Q: What does transition-state theory on r2SCAN+rVV10 give for the reaction O-H* + Ru(C6H6)(chd) → O-Ru(C6H6)(chd·H)* (Ru(C6H6)(chd) = (benzene)(1,3-cyclohexadiene)ruthenium) at a full inhibitor layer of bis(dimethylamino)dimethylsilane (bound by SiMe2(NMe2)2 + H* → SiC4H12N* + C2H7N; 2.1 per nm²), less one molecule per cell, on amorphous SiO2 surface bearing 4.1 OH groups per nm² (A = 1.45 nm², P = 10 Pa) (remark: not checked against measurements; from a constrained structure, not a true saddle; one patch of a glass that a learned potential made; the product can fall back, so it assumes a further step that takes 1 s; the reference layer relaxed to a lower form; the slab has a lower form; with estimated vibrations)?
A: The log10 of the net rate per site in s⁻¹, ignoring competing reactions (150 °C) is -15.1, the log10 of the net rate per site in s⁻¹, ignoring competing reactions (250 °C) is -13.1 and the log10 of the net rate per site in s⁻¹, ignoring competing reactions (350 °C) is -13.3.

Q: What does transition-state theory on optB88-vdW//r2SCAN+rVV10 give for the reaction Hf(NMe2)4 → Hf(NMe2)3* + NMe2* (Hf(NMe2)4 = tetrakis(dimethylamido)hafnium) at a full inhibitor layer of HCOOH (bound by HCOOH → CHO2* + ½ H2; 7.6 per nm²) on bare ruthenium(0001) (A = 1.57 nm², P = 10 Pa) (remark: not checked against measurements; from a constrained structure, not a true saddle; the final products' energy is unknown; the inhibitors move aside, over an unknown barrier; with estimated vibrations)?
A: The log10 of the net rate per site in s⁻¹, ignoring competing reactions (150 °C) is -53.4, the log10 of the net rate per site in s⁻¹, ignoring competing reactions (250 °C) is -44.5 and the log10 of the net rate per site in s⁻¹, ignoring competing reactions (350 °C) is -38.4.

Q: What does transition-state theory on optB88-vdW//r2SCAN+rVV10 give for the reaction Mo(CO)6 → MoC6O6(NH2)* (in which the surface's Si-N bond parts, with what it took from the surface in brackets) at a full inhibitor layer of benzenethiol (bound by PhSH + NH2* → C6H5S* + NH3; 3.4 per nm²), less one molecule per cell, on amorphous Si3N4 with 4.3 NH2 and 4.3 NH per nm² (1.16 nm² cell, gas at 10 Pa) (remark: not checked against measurements; its edge-sharing tetrahedra may be unusually reactive; one patch of a glass that a learned potential made; the product can fall back, so it assumes a further step that takes 1 s; the slab has a lower form; with estimated vibrations)?
A: The log10 of the net rate per site in s⁻¹, ignoring competing reactions (150 °C) is -12.6, the log10 of the net rate per site in s⁻¹, ignoring competing reactions (250 °C) is -10.3 and the log10 of the net rate per site in s⁻¹, ignoring competing reactions (350 °C) is -9.9.

Task: estimate the transition-state theory on optB88-vdW//r2SCAN+rVV10 result for the reaction O-H* + AlMe2(OiPr) → O-AlMe(OiPr)* + CH4 (AlMe2(OiPr) = isopropoxodimethylaluminium) on amorphous HfO2 surface bearing 6.7 OH groups per nm² (A = 1.19 nm², P = 10 Pa) (remark: r2SCAN+rVV10 missed its lab check on sticking probabilities; includes a rearrangement of the surface; one patch of a glass that a learned potential made; with estimated vibrations).
Answer: log10 of the net rate per site in s⁻¹, ignoring competing reactions (150 °C) 2.6, log10 of the net rate per site in s⁻¹, ignoring competing reactions (250 °C) 4.1, log10 of the net rate per site in s⁻¹, ignoring competing reactions (350 °C) 4.3 and log10 of the net rate per site in s⁻¹, ignoring competing reactions (450 °C) 4.3

Q: What does transition-state theory on HSE06-D3(BJ)//r2SCAN+rVV10 give for the reaction MoOCl4 → MoOCl3* + Cl* on F-terminated amorphous Al2O3 (7.2 F nm⁻²) (A = 1.11 nm², P = 10 Pa) (remark: r2SCAN+rVV10 missed its lab check on sticking probabilities; includes a rearrangement of the surface; one patch of a glass that a learned potential made; the product can fall back, so it assumes a further step that takes 1 s; the slab has a lower form; with estimated vibrations)?
A: The log10 of the net rate per site in s⁻¹, ignoring competing reactions (150 °C) is -1.2, the log10 of the net rate per site in s⁻¹, ignoring competing reactions (250 °C) is -2.4, the log10 of the net rate per site in s⁻¹, ignoring competing reactions (350 °C) is -4.4 and the log10 of the net rate per site in s⁻¹, ignoring competing reactions (450 °C) is -5.8.